{"compound": "Ga4PAs3", "space_group": "P-4m2", "system": "neutral Ga-on-As antisite (site 2 of 2), 32-atom cell, from the pure elements", "method": "PBEsol", "remark": "doubtful", "energy of formation [eV]": 1.77}
{"compound": "monoclinic ordered ZnS₀.₅Se₀.₅", "space_group": "Cm", "system": "neutral Se self-interstitial, 24-atom supercell, referenced to the pure elements", "method": "WC", "remark": "doubtful: it includes the strain energy of another functional's geometry", "energy of formation [eV]": 2.65}
{"compound": "TaWMo4P6", "space_group": "P1", "system": "neutral Mo vacancy (site 2 of 4), 36-atom cell, from the pure elements", "method": "PET-OMat-S (machine-learned potential)", "energy of formation [eV]": 2.26}
{"compound": "monoclinic Mg₂Zn₂S₃Se", "space_group": "Pm", "system": "neutral S vacancy (site 3 of 3), 32-atom supercell, referenced to the pure elements", "method": "PET-OMat-S+D3(BJ) (machine-learned potential)", "energy of formation [eV]": 3.93}
{"compound": "rhombohedral GaAl₆P₆As", "space_group": "R3m", "system": "neutral P vacancy (site 2 of 6), 42-atom supercell, referenced to the pure elements", "method": "SOGGA", "energy of formation [eV]": 3.44}
{"compound": "monoclinic Al₇As₄Sb₃", "space_group": "Cm", "system": "neutral antisite Sb on the As sublattice (site 1 of 4), 28-atom supercell, referenced to the pure elements", "method": "LDA", "remark": "doubtful: it includes the strain energy of another functional's geometry", "energy of formation [eV]": 0.47}
{"compound": "Cd2Hg3STe4", "space_group": "Cm", "system": "neutral Hg vacancy (site 1 of 3), 30-atom cell, from the pure elements", "method": "WC", "remark": "doubtful: it includes the strain energy of another functional's geometry", "energy of formation [eV]": 1.73}
{"compound": "tetragonal MnAu₅In", "space_group": "P4/mmm", "system": "neutral In vacancy, 28-atom supercell, referenced to the pure elements", "method": "PBEsol", "energy of formation [eV]": 1.68}
{"compound": "TaWMoP3", "space_group": "Pmm2", "system": "neutral W-on-Ta antisite (site 1 of 2), 48-atom cell, from the pure elements", "method": "SOGGA", "remark": "doubtful: it includes the strain energy of another functional's geometry", "energy of formation [eV]": 1.18}
{"compound": "tetragonal In₂TeS₄", "space_group": "I4/m", "system": "neutral S vacancy, 28-atom supercell, referenced to the pure elements", "method": "SCAN", "remark": "doubtful: it includes the strain energy of another functional's geometry", "energy of formation [eV]": 1.66}
{"compound": "monoclinic Y₃Zn₁₁", "space_group": "C2/m", "system": "neutral O in an interstitial position, 28-atom cell, Y-rich growth conditions", "method": "r2SCAN", "energy of formation [eV]": -3.40}
{"compound": "In4Al2P3As3", "space_group": "Pmm2", "system": "neutral In vacancy (site 4 of 4), 24-atom cell, from the pure elements", "method": "PBEsol", "energy of formation [eV]": 2.52}
{"compound": "orthorhombic MgPb₂Sn₂Se₅", "space_group": "Imm2", "system": "neutral Sn vacancy (site 2 of 2), 30-atom supercell, referenced to the pure elements", "method": "HSE06", "remark": "doubtful: it includes the strain energy of another functional's geometry", "energy of formation [eV]": 0.97}
{"compound": "monoclinic MgHfTi₂O₇", "space_group": "C2", "system": "neutral Li in an interstitial position, 33-atom supercell, referenced to the pure elements", "method": "PBEsol", "energy of formation [eV]": -0.60}
{"compound": "trigonal Sr₉In₃O₂", "space_group": "P3̄m1", "system": "neutral In vacancy (site 1 of 2), 28-atom supercell, referenced to the pure elements", "method": "r2SCAN+SOC", "energy of formation [eV]": 2.11}
{"compound": "tetragonal Sc₅Pt₄Ga", "space_group": "P4/mmm", "system": "neutral antisite Sc on the Pt sublattice (site 2 of 2), 40-atom supercell, referenced to the pure elements", "method": "r2SCAN+SOC", "remark": "doubtful: it includes the strain energy of another functional's geometry", "energy of formation [eV]": 2.40}
{"compound": "V-phase Sc₂AlSi₂", "system": "neutral antisite Si on the Sc sublattice, 30-atom supercell, referenced to the pure elements", "method": "r2SCAN+rVV10", "energy of formation [eV]": 4.06}
{"compound": "monoclinic ordered ZnS₀.₂₅Se₀.₇₅", "space_group": "Cm", "system": "neutral Se vacancy (site 2 of 3), 32-atom supercell, referenced to the pure elements", "method": "PET-OMAD-S (machine-learned potential)", "energy of formation [eV]": 3.28}
{"compound": "trigonal NaSrCuF₆", "space_group": "P312", "system": "neutral Sr self-interstitial, 27-atom supercell, referenced to the pure elements", "method": "GAM", "remark": "doubtful: it includes the strain energy of another functional's geometry", "energy of formation [eV]": -8.16}
{"compound": "monoclinic Pt₂SnSb₃", "space_group": "Pm", "system": "neutral Pt vacancy (next to 5 Sb and 1 Sn), 24-atom supercell, referenced to the pure elements", "method": "LDA", "remark": "doubtful: it includes the strain energy of another functional's geometry", "energy of formation [eV]": 2.84}
{"compound": "hexagonal SrPd₃CuB", "space_group": "P6/mmm", "system": "neutral Cu vacancy, 36-atom supercell, referenced to the pure elements", "method": "BEEF-vdW", "remark": "doubtful: it includes the strain energy of another functional's geometry", "energy of formation [eV]": 0.74}
{"compound": "monoclinic La₄CSe₃", "space_group": "P2/c", "system": "neutral antisite Se on the C sublattice, 32-atom supercell, referenced to the pure elements", "method": "HSE06", "remark": "doubtful: it includes the strain energy of another functional's geometry", "energy of formation [eV]": -3.91}
{"compound": "orthorhombic YPtSi", "space_group": "Pnma", "system": "neutral Y self-interstitial, 24-atom supercell, referenced to the pure elements", "method": "PBEsol", "energy of formation [eV]": 4.85}
{"compound": "trigonal Sc₃MnAl₃Si₂", "space_group": "P31m", "system": "neutral antisite Si on the Al sublattice, 27-atom supercell, referenced to the pure elements", "method": "PBEsol", "remark": "not the ground state", "energy of formation [eV]": -0.27}